1. B1 MgO, point defect Os_{Mg}, charge +3, spin 3/2, about Oh symmetry, nucleus: Mg with 6 O at 2.03 to 2.18 Å, 3.06 Å from the atom with the most spin, mean of 12 alike: DD-PBE0 on HSE06 geometries (remark: the isotropic part lacks core polarization) isotropic hyperfine constant a(²⁵Mg) -0.63 MHz, anisotropic ²⁵Mg hyperfine coupling constant b (A∥ = a + 2b) -0.18 MHz
2. amorphous oxide with a metal composition of In:Ga:Zn = 3:2:1, Ga atom (with a share of the trapped electrons; neighbours O at 1.88, 1.90 and 1.91 Å; nearest metal In at 2.68 Å; 1.76 Å from the defect) at an O vacancy (charge 0; the missing O was bonded to 1 In, 2 Ga and 1 Zn; nearest metals Ga at 1.8 Å, In at 1.8 Å, Zn at 2.5 Å, Ga at 2.5 Å and Ga at 3.5 Å): r2SCAN (remark: such values missed their lab check; a learned potential made the glass) C_Q(⁷¹Ga) -14.4 MHz, asymmetry parameter η of the electric field gradient tensor 0.39